First-principles data

We ran r2SCAN+rVV10 on a neutral Hf monovacancy (next to 3 Se and 3 Te) in Hf3Se4Te2 (space group C2/m) (27-atom cell, from the pure elements) (remark: doubtful: it includes the strain energy of another functional's geometry) and found that its energy of formation is 5.09 eV.
We ran rVV10 on a neutral Se vacancy (site 1 of 5) in Ti2Pt2Se5Te3 (space group P3m1) (36-atom cell, from the pure elements) and found that its energy of formation is 1.71 eV.